{"compound": "InSbF6", "space_group": "C2/m", "system": "+2.25% shear strain between [100] and [010]", "method": "HSE06", "remark": "doubtful: the cells may differ in a second way, such as a distortion that only some of them made, so their differences needn't come from the stated change", "calculated bandgap [eV]": 4.33}
{"compound": "rhombohedral Cd4S2SeTe", "space_group": "R3m", "method": "HSE06", "calculated bandgap [eV]": 0.76}